Compound & Space group & Theory & Modulus of rigidity [GPa] & Young's modulus E [GPa] & Poisson ratio & Density [g/cm^3] & Bulk modulus [GPa] & Universal anisotropic index \\
\hline
tetragonal Pd$_{4}$W & I4/m, #87 & r2SCAN & 85.6 & 229 & 0.34 & 13.7 & 231 & 0.90 \\
cubic SnInHf$_{6}$ & Pm$\bar{3}$, #200 & r2SCAN & 55.2 & 143 & 0.29 & 12.5 & 114 & 0.75 \\
hexagonal Sb$_{2}$Si$_{3}$O$_{9}$ & P6$_{3}$/m, #176 & r2SCAN+rVV10 & 43.2 & 101 & 0.17 & 4.18 & 49.4 & 0.69 \\
La4SnTe2Se & P2/m & r2SCAN+rVV10 & 31.9 & 81.1 & 0.27 & 6.36 & 59.3 & 2.3 \\